Simulation summary

| formula | space group | system | theory | remark | result |
|---|---|---|---|---|---|
| RbDyS2 | R-3m | electron trapped by its own lattice distortion | r2SCAN+rVV10 | no self-trapped carrier was found | polaron self-trapping energy 0.00 eV |
| Na14Cd2O9 | P-3 | hole self-trapping | r2SCAN meta-GGA | - | polaron self-trapping energy 0.66 eV; level position above the VBM 1.46 eV; structural distortion energy ΔE_dist 0.80 eV |
| pyrochlore yttrium digermanate | - | hole self-trapping | r2SCAN meta-GGA | - | polaron self-trapping energy 0.53 eV; level position above the VBM 1.54 eV; structural distortion energy ΔE_dist 1.01 eV; barrier height for site-to-site hopping 0.08 eV |
| Cu6NbVTe8 | P-42m | hole self-trapping | r2SCAN+rVV10 | no self-trapped carrier was found | polaron self-trapping energy 0.00 eV |
| strontium selenite | P2_1/m | hole self-trapping | r2SCAN meta-GGA | - | polaron self-trapping energy 0.60 eV; level position above the VBM 1.71 eV; structural distortion energy ΔE_dist 1.11 eV; barrier height for site-to-site hopping 0.31 eV |
| Mg6GeO8 | Fm-3m | electron trapped by its own lattice distortion | r2SCAN meta-GGA | - | polaron self-trapping energy 0.09 eV; level position below the CBM 1.87 eV; structural distortion energy ΔE_dist 1.78 eV |
| InGa2Sb3 | Cc | electron trapped by its own lattice distortion | r2SCAN+rVV10 | no self-trapped carrier was found | polaron self-trapping energy 0.00 eV |
| BaSb2O6 | P-31m | self-trapped hole | r2SCAN meta-GGA | - | polaron self-trapping energy 1.00 eV; level position above the VBM 2.69 eV; structural distortion energy ΔE_dist 1.69 eV |
| Cu4SnP10 | R3m | self-trapped electron | r2SCAN meta-GGA | no self-trapped carrier was found | polaron self-trapping energy 0.00 eV |
| Ca6HfO8 | Fm-3m | electron trapped by its own lattice distortion | r2SCAN meta-GGA | no self-trapped carrier was found | polaron self-trapping energy 0.00 eV |
| KSrCoH6 | F-43m | electron trapped by its own lattice distortion | r2SCAN meta-GGA | no self-trapped carrier was found | polaron self-trapping energy 0.00 eV |
| YCuSe2 | P2/m | hole self-trapping | r2SCAN meta-GGA | no self-trapped carrier was found | polaron self-trapping energy 0.00 eV |